Relaxed structures from a DFT study of W on Se's site in free-standing monolayer 2H-MoSe2

They can include metastable forms and reference structures, such as a clean host or a free molecule. Learned potentials proposed many of the starting structures, and made any amorphous part.

A slab (Mo36Se71W, charge -1, net moment 3 μB), relaxed in HSE06:
108
Lattice="19.6876 0 0 -9.8438 17.05 0 0 0 19" pbc="T T F"
Se 1.641 4.903 7.744
Se 8.059 16.019 7.744
Se 3.348 1.867 7.836
Se -8.147 16.058 7.837
Se 0.064 1.857 7.881
Se 6.585 1.893 7.937
Se 13.141 1.897 7.942
Se 16.438 1.892 7.902
Se -1.623 4.71 7.902
Se 4.938 4.735 7.903
Se 8.227 4.728 7.933
Se -3.275 7.562 7.943
Se -0.019 7.622 7.904
Se 3.289 7.643 7.873
Se 6.576 7.579 7.906
Se 9.866 7.565 7.935
Se -1.657 10.435 7.939
Se 1.619 10.449 7.909
Se 4.908 10.428 7.899
Se 8.209 10.407 7.906
Se 11.504 10.402 7.933
Se -6.55 13.243 7.937
Se 6.51 13.222 7.873
Se 9.853 13.247 7.903
Se -0.024 13.275 7.942
Se 3.245 13.265 7.909
Se 1.619 16.109 7.939
Se 4.874 16.097 7.904
Se 9.857 1.895 7.957
Se 11.51 4.727 7.952
Se 14.793 4.72 7.952
Se 13.146 7.56 7.952
Se -4.916 10.407 7.957
Se -3.29 13.264 7.956
Se -4.914 16.098 7.954
Se -1.648 16.108 7.956
Mo 1.78 3.029 9.379
Mo 9.751 16.836 9.379
Mo -1.565 2.798 9.548
Mo 0.022 5.702 9.517
Mo 3.273 5.748 9.499
Mo 4.925 8.54 9.546
Mo 1.644 8.553 9.546
Mo 6.551 11.357 9.546
Mo 4.899 14.191 9.546
Mo 8.143 14.183 9.499
Mo 6.557 17.021 9.517
Mo 3.277 0.003 9.574
Mo 6.562 0.01 9.604
Mo 9.84 0 9.604
Mo 4.918 2.832 9.551
Mo 8.209 2.845 9.596
Mo 11.506 2.837 9.603
Mo 14.806 2.817 9.583
Mo -3.24 5.661 9.583
Mo 6.573 5.689 9.557
Mo 9.859 5.677 9.591
Mo 13.149 5.669 9.603
Mo -4.908 8.509 9.603
Mo -1.644 8.537 9.581
Mo 8.209 8.521 9.564
Mo 11.498 8.515 9.591
Mo -3.283 11.37 9.604
Mo -0.01 11.376 9.584
Mo 3.268 11.374 9.559
Mo 9.844 11.354 9.557
Mo 13.125 11.36 9.596
Mo -8.196 14.216 9.551
Mo -4.931 14.204 9.604
Mo -1.652 14.215 9.605
Mo 1.627 14.212 9.584
Mo 3.269 17.047 9.581
W 0.521 1.594 10.945
Se 16.515 1.849 11.205
Se 3.192 1.931 11.23
Se 6.543 1.916 11.238
Se 9.852 1.899 11.248
Se 13.163 1.883 11.241
Se -1.548 4.665 11.205
Se 8.197 4.748 11.231
Se 11.501 4.732 11.249
Se 14.814 4.708 11.237
Se 1.652 4.778 11.156
Se 4.896 4.76 11.167
Se -3.252 7.551 11.241
Se 0.014 7.576 11.193
Se 3.283 7.597 11.189
Se 6.558 7.583 11.204
Se 9.843 7.578 11.229
Se 13.137 7.566 11.249
Se -4.922 10.41 11.248
Se -1.637 10.419 11.243
Se 1.641 10.424 11.217
Se 4.917 10.422 11.201
Se 8.196 10.421 11.204
Se 11.471 10.419 11.231
Se 6.547 13.25 11.189
Se -6.591 13.267 11.238
Se -0.003 13.263 11.242
Se 3.278 13.258 11.217
Se 9.81 13.272 11.167
Se -4.942 16.114 11.243
Se 1.643 16.1 11.243
Se 4.93 16.091 11.193
Se 8.172 16.072 11.156
Se -8.28 16.162 11.23
Se -3.292 13.264 11.256
Se -1.648 16.111 11.256

A slab (Mo36Se71W, charge -2, net moment 2 μB), relaxed in r2SCAN+rVV10:
108
Lattice="19.822 0 0 -9.911 17.1663 0 0 0 19" pbc="T T F"
Se 1.669 4.984 7.71
Se 8.081 16.089 7.711
Se 3.365 1.88 7.878
Se 16.569 1.887 7.922
Se -1.61 4.734 7.922
Se 4.974 4.774 7.908
Se 8.289 4.757 7.943
Se 6.625 7.631 7.91
Se 9.942 7.61 7.943
Se -0.018 7.689 7.906
Se 3.316 7.721 7.868
Se -1.672 10.511 7.947
Se 1.622 10.531 7.91
Se 4.934 10.502 7.896
Se 8.265 10.472 7.91
Se 11.587 10.468 7.944
Se 6.534 13.293 7.869
Se 9.914 13.329 7.908
Se -0.033 13.37 7.948
Se 3.253 13.355 7.91
Se -8.206 16.17 7.878
Se 1.623 16.218 7.946
Se 4.895 16.197 7.906
Se 0.101 1.848 7.957
Se 6.624 1.908 7.953
Se 9.927 1.906 7.968
Se 13.238 1.903 7.952
Se 14.915 4.739 7.969
Se 11.6 4.753 7.965
Se -3.29 7.61 7.953
Se 13.246 7.603 7.965
Se -4.948 10.476 7.968
Se -6.601 13.334 7.953
Se -3.318 13.357 7.97
Se -4.942 16.203 7.958
Se -1.665 16.22 7.97
Mo 1.804 3.156 9.4
Mo 9.733 16.886 9.4
Mo 0.054 5.763 9.526
Mo 3.305 5.826 9.505
Mo 8.17 14.25 9.505
Mo 6.599 17.098 9.526
Mo 6.599 0.006 9.626
Mo 9.906 -0.001 9.621
Mo -1.56 2.807 9.578
Mo 11.591 2.85 9.621
Mo 14.917 2.817 9.601
Mo 4.952 2.865 9.57
Mo 8.269 2.862 9.613
Mo -3.241 5.699 9.601
Mo 6.621 5.731 9.568
Mo 9.934 5.712 9.607
Mo 13.254 5.698 9.622
Mo -4.933 8.563 9.621
Mo -1.653 8.603 9.595
Mo 1.658 8.628 9.554
Mo 4.96 8.61 9.553
Mo 8.27 8.575 9.574
Mo 11.582 8.566 9.607
Mo -3.306 11.448 9.621
Mo 6.585 11.425 9.553
Mo 9.909 11.425 9.568
Mo 13.217 11.433 9.614
Mo -0.014 11.461 9.597
Mo 3.284 11.454 9.567
Mo -4.965 14.307 9.626
Mo -1.665 14.312 9.624
Mo 1.63 14.307 9.597
Mo 4.919 14.276 9.554
Mo 11.556 14.303 9.57
Mo -6.576 17.145 9.609
Mo 3.286 17.156 9.595
W 0.603 1.56 10.775
Se 16.644 1.833 11.226
Se -1.525 4.695 11.226
Se 4.928 4.81 11.187
Se 1.688 4.864 11.195
Se 0.022 7.643 11.211
Se 6.603 7.638 11.219
Se 3.311 7.675 11.208
Se 1.649 10.504 11.235
Se 4.945 10.496 11.219
Se 8.249 10.487 11.219
Se 3.291 13.346 11.235
Se 6.571 13.321 11.208
Se 9.86 13.351 11.188
Se 8.194 16.132 11.195
Se 4.954 16.185 11.211
Se 3.21 1.943 11.251
Se 6.583 1.933 11.261
Se 9.921 1.91 11.273
Se 13.259 1.885 11.265
Se 14.937 4.726 11.258
Se 8.256 4.78 11.251
Se 11.589 4.758 11.272
Se -3.263 7.6 11.265
Se 9.914 7.626 11.251
Se 13.235 7.61 11.272
Se -4.954 10.478 11.273
Se -1.647 10.494 11.265
Se 11.55 10.485 11.251
Se -6.643 13.357 11.262
Se -3.317 13.353 11.281
Se -0.007 13.355 11.266
Se -4.96 16.214 11.29
Se -1.661 16.222 11.281
Se 1.65 16.205 11.265
Se -8.339 16.271 11.251

A slab (Mo36Se71W, charge -2), relaxed in r2SCAN+rVV10:
108
Lattice="19.822 0 0 -9.911 17.1663 0 0 0 19" pbc="T T F"
Se 1.673 4.973 7.688
Se 8.091 16.091 7.687
Se 3.319 7.711 7.847
Se 6.544 13.297 7.848
Se 0.096 1.852 7.898
Se 3.371 1.868 7.86
Se 6.617 1.913 7.937
Se 9.925 1.907 7.947
Se 13.241 1.905 7.933
Se 16.572 1.89 7.895
Se -1.611 4.731 7.895
Se 14.917 4.739 7.949
Se 4.987 4.777 7.875
Se 8.292 4.758 7.922
Se 11.603 4.753 7.945
Se -3.289 7.608 7.934
Se 6.629 7.633 7.885
Se 9.946 7.609 7.919
Se 13.248 7.602 7.945
Se -0.017 7.684 7.881
Se -4.948 10.479 7.948
Se -1.675 10.514 7.928
Se 1.622 10.531 7.887
Se 4.935 10.502 7.87
Se 8.267 10.47 7.885
Se 11.589 10.468 7.922
Se -6.608 13.342 7.938
Se 9.919 13.32 7.875
Se -0.037 13.372 7.929
Se 3.253 13.357 7.887
Se -8.194 16.176 7.864
Se 1.62 16.221 7.928
Se 4.899 16.199 7.881
Se -3.327 13.368 7.957
Se -4.968 16.22 7.966
Se -1.678 16.224 7.956
Mo 1.809 3.126 9.373
Mo 9.754 16.899 9.375
Mo -1.549 2.803 9.546
Mo 4.942 2.883 9.544
Mo 6.624 5.735 9.545
Mo 0.051 5.756 9.5
Mo 3.324 5.809 9.481
Mo 1.658 8.624 9.529
Mo 4.963 8.61 9.528
Mo 6.587 11.423 9.528
Mo 9.908 11.424 9.545
Mo 3.286 11.454 9.543
Mo 8.194 14.244 9.482
Mo 4.922 14.279 9.529
Mo 11.534 14.307 9.545
Mo 6.604 17.103 9.5
Mo 3.289 0.011 9.637
Mo 6.59 0.017 9.615
Mo 9.9 0.002 9.603
Mo 11.59 2.85 9.601
Mo 14.924 2.817 9.582
Mo 8.27 2.866 9.594
Mo -3.237 5.694 9.582
Mo 9.937 5.713 9.586
Mo 13.257 5.698 9.603
Mo -4.932 8.565 9.601
Mo -1.65 8.601 9.573
Mo 8.274 8.575 9.551
Mo 11.583 8.565 9.586
Mo 13.215 11.433 9.594
Mo -3.312 11.452 9.604
Mo -0.014 11.462 9.576
Mo -4.979 14.313 9.615
Mo -1.668 14.314 9.609
Mo 1.629 14.308 9.576
Mo 3.289 17.155 9.573
W 0.672 1.519 10.725
Se 16.655 1.831 11.201
Se 6.575 1.948 11.243
Se 13.263 1.885 11.244
Se -1.518 4.688 11.202
Se 14.94 4.726 11.24
Se 4.937 4.815 11.176
Se 8.258 4.784 11.23
Se 1.693 4.852 11.158
Se -3.26 7.599 11.244
Se 0.026 7.637 11.186
Se 6.606 7.64 11.197
Se 9.917 7.626 11.232
Se 3.314 7.667 11.178
Se -1.648 10.495 11.243
Se 1.652 10.502 11.212
Se 4.946 10.495 11.195
Se 8.249 10.486 11.197
Se 11.548 10.484 11.23
Se 3.293 13.345 11.212
Se 6.579 13.323 11.178
Se 9.861 13.345 11.177
Se -6.66 13.361 11.243
Se -0.006 13.354 11.248
Se 8.205 16.133 11.16
Se 1.65 16.207 11.243
Se 4.961 16.186 11.186
Se 3.206 1.937 11.313
Se 9.919 1.912 11.256
Se 11.591 4.759 11.253
Se 13.237 7.61 11.253
Se -4.956 10.481 11.256
Se -3.323 13.357 11.267
Se -4.965 16.219 11.276
Se -1.666 16.227 11.267
Se -8.334 16.285 11.312

A slab (Mo36Se71W, charge -2, net moment 2 μB), relaxed in HSE06:
108
Lattice="19.6876 0 0 -9.8438 17.05 0 0 0 19" pbc="T T F"
Se 1.658 4.957 7.715
Se 8.021 15.978 7.715
Se 3.34 1.867 7.889
Se 16.451 1.875 7.918
Se -1.601 4.707 7.918
Se 4.941 4.743 7.911
Se 8.233 4.725 7.943
Se -0.018 7.639 7.906
Se 6.58 7.581 7.909
Se 9.874 7.56 7.942
Se 3.294 7.671 7.869
Se -1.66 10.441 7.946
Se 4.901 10.432 7.895
Se 8.209 10.402 7.909
Se 11.509 10.399 7.943
Se 1.611 10.461 7.91
Se 6.488 13.203 7.869
Se 9.848 13.241 7.911
Se -0.032 13.28 7.949
Se 3.231 13.265 7.91
Se -8.151 16.065 7.889
Se 1.612 16.109 7.946
Se 4.86 16.088 7.906
Se 0.099 1.838 7.964
Se 6.578 1.895 7.956
Se 9.859 1.894 7.968
Se 13.146 1.892 7.952
Se 11.52 4.722 7.963
Se 14.811 4.71 7.968
Se -3.269 7.561 7.952
Se 13.155 7.554 7.963
Se -4.914 10.407 7.968
Se -6.555 13.247 7.956
Se -3.293 13.266 7.972
Se -4.902 16.091 7.958
Se -1.651 16.11 7.972
Mo 1.785 3.141 9.401
Mo 9.657 16.776 9.402
Mo 0.051 5.729 9.52
Mo 3.287 5.791 9.501
Mo 1.646 8.572 9.547
Mo 4.927 8.554 9.545
Mo 6.54 11.347 9.546
Mo 8.113 14.15 9.501
Mo 4.884 14.18 9.547
Mo 6.548 16.983 9.52
Mo 6.56 0.004 9.622
Mo 9.84 0 9.615
Mo -1.563 2.797 9.564
Mo 8.214 2.844 9.607
Mo 11.511 2.833 9.613
Mo 14.813 2.8 9.593
Mo 4.922 2.85 9.567
Mo -3.221 5.663 9.593
Mo 6.578 5.695 9.561
Mo 9.867 5.674 9.599
Mo 13.161 5.662 9.613
Mo -4.901 8.506 9.613
Mo -1.643 8.547 9.588
Mo 8.213 8.519 9.566
Mo 11.504 8.51 9.599
Mo 9.842 11.347 9.562
Mo -3.283 11.37 9.615
Mo -0.013 11.384 9.59
Mo 3.262 11.378 9.56
Mo 13.128 11.356 9.607
Mo -4.926 14.208 9.622
Mo -1.652 14.215 9.618
Mo 1.619 14.211 9.59
Mo 11.476 14.204 9.568
Mo -6.515 17.022 9.608
Mo 3.262 17.041 9.588
W 0.598 1.551 10.778
Se 16.526 1.823 11.21
Se 3.197 1.936 11.239
Se 6.543 1.921 11.249
Se 13.168 1.875 11.25
Se -1.519 4.668 11.21
Se 8.201 4.75 11.237
Se 14.833 4.697 11.242
Se 1.677 4.844 11.185
Se 4.896 4.782 11.175
Se -3.243 7.55 11.25
Se 0.021 7.594 11.197
Se 3.289 7.627 11.194
Se 6.559 7.588 11.205
Se 9.846 7.576 11.235
Se 1.639 10.433 11.221
Se 4.911 10.426 11.205
Se 8.192 10.417 11.205
Se 11.471 10.414 11.237
Se 6.524 13.229 11.194
Se -6.596 13.265 11.249
Se 3.268 13.256 11.221
Se 9.791 13.26 11.175
Se 8.128 16.017 11.185
Se 4.918 16.077 11.197
Se -8.282 16.154 11.24
Se 9.855 1.899 11.259
Se 11.509 4.728 11.257
Se 13.144 7.56 11.257
Se -4.92 10.408 11.259
Se -1.635 10.423 11.252
Se -3.291 13.26 11.269
Se -0.005 13.264 11.252
Se -4.915 16.099 11.285
Se -1.644 16.112 11.269
Se 1.64 16.096 11.252

A slab (Mo36Se71W, charge -2), relaxed in HSE06:
108
Lattice="19.6876 0 0 -9.8438 17.05 0 0 0 19" pbc="T T F"
Se 1.659 4.959 7.697
Se 8.02 15.976 7.697
Se 0.082 1.847 7.95
Se 3.315 1.866 7.903
Se 13.145 1.892 7.941
Se 16.449 1.871 7.91
Se -1.599 4.711 7.91
Se 4.943 4.739 7.896
Se 8.232 4.722 7.933
Se -3.269 7.562 7.941
Se -0.017 7.644 7.891
Se 6.583 7.579 7.896
Se 9.876 7.559 7.929
Se 3.296 7.664 7.86
Se -1.66 10.442 7.933
Se 4.903 10.43 7.88
Se 8.212 10.402 7.896
Se 11.511 10.401 7.933
Se 1.614 10.461 7.895
Se 6.495 13.205 7.86
Se 9.852 13.241 7.896
Se -0.032 13.28 7.935
Se 3.232 13.264 7.895
Se -8.161 16.088 7.903
Se -4.888 16.083 7.933
Se 1.611 16.108 7.933
Se 4.856 16.085 7.891
Se 6.566 1.895 7.954
Se 9.855 1.893 7.956
Se 11.521 4.721 7.952
Se 14.814 4.708 7.959
Se 13.156 7.553 7.952
Se -4.915 10.41 7.956
Se -6.561 13.258 7.954
Se -3.293 13.265 7.962
Se -1.65 16.111 7.962
Mo 1.746 3.158 9.401
Mo 9.623 16.801 9.401
Mo 0.059 5.74 9.508
Mo 3.297 5.779 9.49
Mo 1.646 8.573 9.533
Mo 4.931 8.554 9.532
Mo 6.542 11.345 9.532
Mo 3.265 11.376 9.545
Mo 8.128 14.147 9.49
Mo 4.883 14.18 9.533
Mo 6.543 16.971 9.508
Mo 9.841 0 9.604
Mo -1.564 2.797 9.555
Mo 8.211 2.842 9.597
Mo 11.508 2.832 9.602
Mo 14.812 2.798 9.583
Mo 4.911 2.864 9.563
Mo -3.221 5.665 9.583
Mo 6.577 5.693 9.551
Mo 9.867 5.674 9.587
Mo 13.162 5.662 9.602
Mo -4.902 8.509 9.602
Mo -1.641 8.549 9.575
Mo 8.216 8.517 9.553
Mo 11.504 8.509 9.587
Mo 9.843 11.349 9.551
Mo -6.559 11.359 9.597
Mo -3.282 11.369 9.604
Mo -0.011 11.384 9.576
Mo -4.922 14.213 9.615
Mo -1.651 14.214 9.607
Mo 1.62 14.21 9.576
Mo 11.46 14.207 9.563
Mo -6.47 16.997 9.605
Mo -3.285 17.048 9.615
Mo 3.26 17.038 9.575
W 0.579 1.56 10.765
Se 16.521 1.816 11.199
Se 3.187 1.939 11.227
Se 6.535 1.922 11.237
Se 9.853 1.898 11.249
Se 13.166 1.873 11.238
Se -1.515 4.676 11.199
Se 8.201 4.749 11.225
Se 11.51 4.727 11.246
Se 14.834 4.697 11.231
Se 4.901 4.785 11.173
Se 1.678 4.856 11.184
Se -3.242 7.554 11.238
Se 0.022 7.6 11.186
Se 3.292 7.625 11.177
Se 6.561 7.589 11.192
Se 9.848 7.576 11.223
Se 13.145 7.56 11.246
Se -4.92 10.41 11.249
Se -1.633 10.425 11.239
Se 1.642 10.433 11.207
Se 4.913 10.425 11.191
Se 8.193 10.415 11.192
Se 11.473 10.415 11.225
Se 6.528 13.228 11.177
Se -6.6 13.271 11.237
Se -0.003 13.263 11.24
Se 3.27 13.253 11.207
Se 9.791 13.255 11.173
Se 8.118 16.011 11.184
Se 1.64 16.094 11.24
Se 4.914 16.072 11.186
Se -8.289 16.162 11.227
Se -3.287 13.257 11.259
Se -4.897 16.088 11.303
Se -1.64 16.11 11.259

A slab (Mo36Se71W, charge +2), relaxed in HSE06:
108
Lattice="19.6876 0 0 -9.8438 17.05 0 0 0 19" pbc="T T F"
Se -0.006 1.891 7.694
Se 16.323 1.853 7.834
Se -1.624 4.84 7.819
Se -8.105 16.065 7.819
Se 8.126 16.051 7.834
Se 14.747 4.739 7.937
Se -3.289 7.598 7.945
Se 0.018 7.621 7.941
Se -6.548 13.244 7.945
Se 9.837 13.243 7.937
Se -4.875 16.096 7.942
Se 3.255 1.905 7.95
Se 6.549 1.908 7.992
Se 9.833 1.903 7.999
Se 13.109 1.907 7.977
Se 1.637 4.708 7.95
Se 4.914 4.731 7.989
Se 8.19 4.736 8.002
Se 11.466 4.736 7.985
Se 3.286 7.56 7.992
Se 6.556 7.566 8.002
Se 9.83 7.57 7.99
Se 13.113 7.578 7.969
Se -4.921 10.42 7.964
Se -1.632 10.435 7.966
Se 1.656 10.428 7.986
Se 4.924 10.405 7.999
Se 8.194 10.404 7.985
Se 11.479 10.408 7.969
Se 6.565 13.24 7.977
Se -3.263 13.26 7.966
Se 0.013 13.268 7.986
Se 3.286 13.255 7.991
Se -1.626 16.112 7.986
Se 1.638 16.109 7.991
Se 4.888 16.083 7.959
Mo 18.037 2.845 9.359
Mo 9.841 17.039 9.358
Mo 3.291 0.001 9.552
Mo 6.562 0.002 9.628
Mo 9.848 0.008 9.647
Mo 13.138 0.011 9.629
Mo 16.416 0.005 9.551
Mo 1.474 2.745 9.579
Mo 4.878 2.841 9.63
Mo 11.485 2.849 9.643
Mo 14.803 2.848 9.584
Mo 3.259 5.645 9.63
Mo -3.271 5.666 9.557
Mo 0.006 5.691 9.552
Mo 9.838 5.682 9.648
Mo 13.127 5.681 9.618
Mo -1.638 8.526 9.601
Mo 1.642 8.523 9.628
Mo 8.2 8.52 9.648
Mo 11.479 8.522 9.63
Mo 14.764 8.522 9.613
Mo -3.281 11.367 9.618
Mo 0.006 11.369 9.632
Mo 3.291 11.366 9.647
Mo 6.57 11.363 9.643
Mo 9.843 11.37 9.618
Mo 13.121 11.367 9.613
Mo -8.212 14.226 9.557
Mo -4.92 14.21 9.601
Mo -1.635 14.213 9.632
Mo 1.652 14.215 9.642
Mo 4.938 14.214 9.629
Mo 8.227 14.238 9.584
Mo 8.189 2.845 9.653
Mo 6.547 5.674 9.655
Mo 4.917 8.511 9.652
W -0.452 1.633 11.12
Se 3.174 1.857 11.238
Se 16.527 1.884 11.234
Se -1.589 4.658 11.152
Se 1.555 4.661 11.238
Se 14.796 4.74 11.239
Se -3.271 7.547 11.239
Se -0.009 7.56 11.246
Se -6.584 13.286 11.239
Se 9.863 13.286 11.239
Se -4.942 16.103 11.246
Se -8.245 16.186 11.152
Se 8.255 16.212 11.234
Se 6.525 1.891 11.287
Se 9.842 1.901 11.3
Se 13.166 1.915 11.268
Se 4.889 4.717 11.298
Se 8.195 4.735 11.306
Se 11.495 4.743 11.291
Se 3.26 7.547 11.287
Se 6.557 7.571 11.306
Se 9.847 7.579 11.296
Se 13.131 7.576 11.272
Se -4.924 10.418 11.266
Se -1.644 10.411 11.269
Se 1.641 10.414 11.288
Se 4.927 10.414 11.299
Se 8.215 10.424 11.291
Se 11.486 10.425 11.272
Se -3.29 13.262 11.269
Se 0.003 13.262 11.287
Se 3.298 13.268 11.292
Se 6.6 13.286 11.268
Se -1.645 16.105 11.288
Se 1.655 16.114 11.292
Se 4.954 16.121 11.256

A slab (Mo36Se71W, charge +1, net moment 1 μB), relaxed in HSE06:
108
Lattice="19.6876 0 0 -9.8438 17.05 0 0 0 19" pbc="T T F"
Se 1.665 4.952 7.719
Se 8.03 15.974 7.72
Se 3.397 1.869 7.812
Se -8.123 16.014 7.812
Se 16.437 1.892 7.93
Se -1.623 4.711 7.93
Se 8.249 4.728 7.948
Se 4.972 4.763 7.898
Se -0.023 7.627 7.927
Se 6.594 7.583 7.914
Se 3.304 7.671 7.873
Se 4.905 10.429 7.901
Se 8.214 10.389 7.914
Se 11.514 10.383 7.948
Se 1.611 10.456 7.923
Se 6.493 13.195 7.873
Se 9.845 13.204 7.898
Se 3.235 13.268 7.923
Se 4.869 16.098 7.928
Se 6.591 1.913 7.956
Se 9.863 1.899 7.978
Se 13.141 1.899 7.97
Se 11.522 4.723 7.977
Se 14.798 4.717 7.986
Se -3.277 7.562 7.97
Se 9.882 7.555 7.951
Se 13.155 7.551 7.977
Se -4.916 10.4 7.978
Se -1.665 10.437 7.961
Se -6.564 13.226 7.956
Se -3.303 13.268 7.976
Se -0.035 13.281 7.961
Se -4.919 16.101 7.958
Se -1.657 16.118 7.976
Se 1.613 16.115 7.961
Se 0.092 1.841 8.078
Mo 1.888 3.115 9.345
Mo 9.733 16.699 9.345
Mo 0.035 5.696 9.535
Mo 3.316 5.775 9.498
Mo 8.141 14.132 9.499
Mo 6.57 17.014 9.535
Mo 3.258 0.012 9.568
Mo 6.535 0.022 9.617
Mo 9.832 0.008 9.627
Mo -1.61 2.824 9.609
Mo 11.508 2.837 9.632
Mo 14.808 2.81 9.618
Mo 4.916 2.872 9.56
Mo 8.217 2.851 9.618
Mo -3.233 5.663 9.617
Mo 6.591 5.695 9.569
Mo 9.87 5.674 9.614
Mo 13.156 5.665 9.635
Mo -4.906 8.507 9.632
Mo -1.645 8.539 9.606
Mo 4.937 8.549 9.553
Mo 8.222 8.514 9.577
Mo 11.505 8.506 9.614
Mo 1.652 8.556 9.558
Mo 6.549 11.342 9.553
Mo 9.848 11.335 9.569
Mo 13.124 11.349 9.618
Mo -3.294 11.373 9.627
Mo -0.016 11.381 9.603
Mo 3.268 11.374 9.57
Mo -4.954 14.221 9.617
Mo -1.667 14.223 9.624
Mo 1.62 14.215 9.603
Mo 4.901 14.183 9.558
Mo 11.455 14.197 9.56
Mo 3.267 17.047 9.607
W 0.544 1.581 10.665
Se 3.176 1.925 11.231
Se 6.533 1.934 11.249
Se 1.701 4.809 11.161
Se 4.916 4.79 11.183
Se 0.026 7.58 11.208
Se 3.302 7.615 11.2
Se 6.569 7.589 11.217
Se 1.641 10.427 11.231
Se 4.918 10.422 11.215
Se 8.196 10.408 11.217
Se 6.54 13.225 11.2
Se 9.795 13.239 11.183
Se -6.61 13.266 11.249
Se 3.275 13.256 11.231
Se 8.171 16.014 11.161
Se 4.933 16.079 11.209
Se -8.282 16.176 11.232
Se 16.495 1.826 11.252
Se 9.851 1.901 11.278
Se 13.159 1.877 11.274
Se -1.537 4.694 11.252
Se 11.505 4.73 11.281
Se 14.816 4.707 11.271
Se 8.208 4.752 11.255
Se -3.249 7.557 11.274
Se 9.85 7.574 11.254
Se 13.141 7.563 11.281
Se -4.924 10.41 11.278
Se -1.64 10.426 11.266
Se 11.473 10.406 11.256
Se -3.311 13.275 11.274
Se -0.014 13.269 11.261
Se -4.968 16.129 11.252
Se -1.667 16.122 11.274
Se 1.635 16.099 11.267

A slab (Mo36Se71W, charge +1, net moment 1 μB), relaxed in HSE06:
108
Lattice="19.6876 0 0 -9.8438 17.05 0 0 0 19" pbc="T T F"
Se 0 1.895 7.712
Se 3.355 1.859 7.826
Se 1.616 4.816 7.837
Se -8.136 16.057 7.827
Se 8.122 16.084 7.837
Se 16.417 1.914 7.921
Se -1.653 4.718 7.921
Se 4.922 4.742 7.942
Se -0.019 7.608 7.941
Se 9.839 13.258 7.942
Se -4.879 16.078 7.926
Se 4.886 16.104 7.941
Se 6.571 1.911 7.96
Se 9.846 1.906 7.982
Se 13.127 1.909 7.972
Se 8.204 4.743 7.978
Se 11.48 4.743 7.985
Se 14.755 4.742 7.965
Se -3.293 7.569 7.972
Se 3.279 7.588 7.957
Se 6.559 7.583 7.976
Se 9.84 7.58 7.985
Se 13.117 7.578 7.985
Se -4.93 10.412 7.981
Se -1.652 10.425 7.972
Se 1.634 10.429 7.968
Se 4.918 10.422 7.975
Se 8.197 10.419 7.976
Se 11.479 10.415 7.978
Se -6.573 13.246 7.96
Se -3.28 13.251 7.968
Se -0.006 13.264 7.974
Se 3.27 13.262 7.968
Se 6.552 13.258 7.957
Se -1.631 16.107 7.968
Se 1.63 16.11 7.972
Mo 0.028 0.019 9.369
Mo 1.639 2.808 9.369
Mo -1.524 2.775 9.541
Mo -6.555 17.045 9.523
Mo 6.556 0.007 9.602
Mo 9.84 0.008 9.627
Mo 13.123 0.009 9.615
Mo 16.398 0.025 9.55
Mo 4.881 2.843 9.575
Mo 8.195 2.85 9.627
Mo 11.489 2.849 9.633
Mo 14.794 2.852 9.606
Mo -0.027 5.678 9.55
Mo 3.255 5.658 9.57
Mo 6.548 5.681 9.619
Mo 9.837 5.688 9.637
Mo 13.125 5.683 9.633
Mo 16.411 5.655 9.606
Mo -1.649 8.523 9.614
Mo 1.629 8.521 9.605
Mo 4.912 8.522 9.623
Mo 8.197 8.528 9.632
Mo 11.477 8.529 9.637
Mo 14.762 8.518 9.632
Mo -3.29 11.366 9.627
Mo -0.008 11.368 9.623
Mo 3.276 11.37 9.623
Mo 6.56 11.377 9.622
Mo 9.838 11.38 9.619
Mo 13.114 11.37 9.627
Mo -8.225 14.243 9.575
Mo -4.931 14.211 9.602
Mo -1.649 14.213 9.622
Mo 1.636 14.215 9.623
Mo 4.92 14.22 9.605
Mo 8.212 14.243 9.57
W 0.452 1.635 11.225
Se 3.162 1.858 11.215
Se 6.521 1.906 11.248
Se 16.504 1.894 11.219
Se 1.558 4.625 11.156
Se -1.593 4.652 11.219
Se 4.881 4.727 11.24
Se -0.009 7.549 11.239
Se 3.256 7.541 11.247
Se -6.593 13.292 11.248
Se 6.582 13.301 11.247
Se 9.831 13.301 11.24
Se -4.942 16.115 11.227
Se 4.942 16.125 11.239
Se -8.231 16.225 11.216
Se 8.257 16.229 11.155
Se 9.84 1.901 11.28
Se 13.155 1.901 11.267
Se 8.186 4.74 11.281
Se 11.484 4.738 11.287
Se 14.782 4.727 11.272
Se -3.273 7.549 11.267
Se 6.548 7.575 11.275
Se 9.835 7.583 11.288
Se 13.123 7.577 11.287
Se -4.93 10.419 11.279
Se -1.647 10.414 11.273
Se 1.634 10.411 11.268
Se 4.917 10.423 11.272
Se 8.198 10.433 11.275
Se 11.473 10.432 11.28
Se -3.297 13.268 11.268
Se -0.007 13.265 11.273
Se 3.285 13.271 11.268
Se -1.655 16.113 11.268
Se 1.643 16.111 11.273
